Simulation summary

[SOGGA] Ce3P4Rh4Y (C2) (remark: doubtful: it includes the strain energy of another functional's geometry): energy of formation = -1.2 eV per atom
[r2SCAN] Mg2Pb3S3Se2 (Cm), neutral vacant Pb site (site 2 of 3), periodic cell with 30 atoms: mean outward shift of the defect site's first shell of neighbours = 0.071 Å, largest shift of a host atom = 0.127 Å
[HSE06] C2MoV, (10-10) surface slab, approximately 10 Å thick: work function = 4.6 eV
[r2SCAN] CN2Nb3(10-10) surface (P-62m), film thickness 8.9 Å: density of states within about 0.2 eV of the Fermi level = 0.489 states/eV per atom